With r²SCAN+rVV10, we obtain for R-3m PtCoO2(01-12) on R-3m CuAlO2(01-12) a shortest interatomic distance across the interface of 1.88 Å and a dipole potential step across the interface of 0.705 eV.
Calculations on MAX-phase Zr2InN(0001) on top of orthorhombic SrSnO3(010), lattice match 2 with r²SCAN+rVV10 yield a shortest interatomic distance across the interface of 2.08 Å and a dipole potential step across the interface of 1.23 eV.
Calculations on cubic Fe(100) on top of cubic GaN(100) with r²SCAN+rVV10 yield a shortest interatomic distance across the interface of 1.91 Å and a dipole potential step across the interface of -3.30 eV.
Calculations on hcp Lu(10-10) on top of cubic LaAlO3(100) with r²SCAN+rVV10 yield a shortest interatomic distance across the interface of 2.15 Å and a dipole potential step across the interface of 1.78 eV.
Calculations on trigonal SiTe2(0001) on top of NaCl-type NaH(100), lattice match 2 with r²SCAN+rVV10 yield a shortest interatomic distance across the interface of 3.31 Å and a dipole potential step across the interface of 0.700 eV.
Calculations on cubic HfRu(110) on top of cubic MgAl2O4(110) with r²SCAN+rVV10 yield a shortest interatomic distance across the interface of 2.09 Å and a dipole potential step across the interface of 1.08 eV.
With r²SCAN+rVV10, we obtain for Pnma SrRuO3(010) on F-43m ZnS(100) a shortest interatomic distance across the interface of 1.91 Å and a dipole potential step across the interface of 0.765 eV.
Calculations on P213 PtAl(111) on F-43m BAs(111)A, fit 4 with r²SCAN+rVV10 yield a shortest interatomic distance across the interface of 2.19 Å and a dipole potential step across the interface of 0.297 eV.
Calculations on trigonal Ta2C(01-11) on top of cubic BP(110) with r²SCAN+rVV10 yield a shortest interatomic distance across the interface of 1.78 Å and a dipole potential step across the interface of -0.866 eV.
With r²SCAN+rVV10, we obtain for Fm-3m CoSi2(110) on P42/nmc ZrO2(100), fit 2 a shortest interatomic distance across the interface of 1.72 Å and a dipole potential step across the interface of 2.05 eV.
With r²SCAN+rVV10, we obtain for orthorhombic PtSi(100) on top of cubic ZnS(110) a shortest interatomic distance across the interface of 2.18 Å and a dipole potential step across the interface of 0.0714 eV.
Calculations on orthorhombic Mo2C(101) on top of cubic BAs(111)A, lattice match 3 with r²SCAN+rVV10 yield a shortest interatomic distance across the interface of 1.65 Å and a dipole potential step across the interface of -0.0953 eV.
With r²SCAN+rVV10, we obtain for cubic CoSi2(110) on top of cubic SrO(100) a shortest interatomic distance across the interface of 1.96 Å and a dipole potential step across the interface of 2.61 eV.
Calculations on hexagonal NbN(10-10) on top of rhombohedral NaTlO2(10-14) with r²SCAN+rVV10 yield a shortest interatomic distance across the interface of 1.85 Å and a dipole potential step across the interface of 1.69 eV.
With r²SCAN+rVV10, we obtain for α-Th(100) on top of orthorhombic BaTiO3(100) a shortest interatomic distance across the interface of 2.39 Å and a dipole potential step across the interface of -0.794 eV.
With r²SCAN+rVV10, we obtain for cubic NbN(100) on top of cubic ZnSe(110) a shortest interatomic distance across the interface of 2.70 Å and a dipole potential step across the interface of -1.47 eV.
Calculations on Im-3m Cs(100) on Pm-3m SrTiO3(100) with r²SCAN+rVV10 yield a shortest interatomic distance across the interface of 2.90 Å and a dipole potential step across the interface of -1.91 eV.
With r²SCAN+rVV10, we obtain for body-centered tetragonal In(110) on top of cubic GaN(110) a shortest interatomic distance across the interface of 2.22 Å and a dipole potential step across the interface of -0.473 eV.
With r²SCAN+rVV10, we obtain for hexagonal TaB2(0001) on top of rhombohedral CdCl2(0001), lattice match 2 a shortest interatomic distance across the interface of 3.38 Å and a dipole potential step across the interface of 0.213 eV.
With r²SCAN+rVV10, we obtain for chalcopyrite-type CuPN2(100) on top of cubic C(111) a shortest interatomic distance across the interface of 1.50 Å.
Calculations on P6/mmm NbAu2(10-10) on Pmc21 AlGaN2(010) [wurtzite (10-10)], fit 2 with r²SCAN+rVV10 yield a shortest interatomic distance across the interface of 1.99 Å and a dipole potential step across the interface of 0.312 eV.
With r²SCAN+rVV10, we obtain for Fm-3m Ag(111) on F-43m ZnS(111)A a shortest interatomic distance across the interface of 2.45 Å and a dipole potential step across the interface of -0.485 eV.
Calculations on Fm-3m YB12(110) on Fd-3m La2Zr2O7(110) with r²SCAN+rVV10 yield a shortest interatomic distance across the interface of 1.38 Å and a dipole potential step across the interface of 0.408 eV.
With r²SCAN+rVV10, we obtain for rhombohedral Sb(0001) on top of β-PbF2(111) a shortest interatomic distance across the interface of 3.44 Å and a dipole potential step across the interface of 0.169 eV.
With r²SCAN+rVV10, we obtain for P63/m Ti3Se4(10-10) on Fm-3m Mg2Si(110) a shortest interatomic distance across the interface of 2.64 Å and a dipole potential step across the interface of -0.0163 eV.
Calculations on fcc Cu(111) on top of cubic GaP(111)B with r²SCAN+rVV10 yield a shortest interatomic distance across the interface of 2.29 Å and a dipole potential step across the interface of -0.781 eV.
Calculations on hexagonal Ta2AlC(0001) on top of cubic Li3Sb(111) with r²SCAN+rVV10 yield a shortest interatomic distance across the interface of 2.71 Å and a dipole potential step across the interface of 2.99 eV.
Calculations on cubic PdCu3(111) on top of α-B6O(10-11) with r²SCAN+rVV10 yield a shortest interatomic distance across the interface of 1.97 Å and a dipole potential step across the interface of -0.851 eV.
Calculations on fcc Au(110) on top of hexagonal SrIn2P2(10-10) with r²SCAN+rVV10 yield a shortest interatomic distance across the interface of 2.55 Å and a dipole potential step across the interface of 1.57 eV.
With r²SCAN+rVV10, we obtain for tetragonal MoO2(100) on top of hexagonal AlN(10-10), lattice match 2 a shortest interatomic distance across the interface of 1.77 Å and a dipole potential step across the interface of 1.60 eV.
With r²SCAN+rVV10, we obtain for hexagonal Mg(0001) on top of hexagonal AlN(0001)B, lattice match 2 a shortest interatomic distance across the interface of 2.40 Å.
Calculations on bcc Mo(110) on top of orthorhombic Sr2Ta2O7(010) with r²SCAN+rVV10 yield a shortest interatomic distance across the interface of 2.20 Å and a dipole potential step across the interface of 1.39 eV.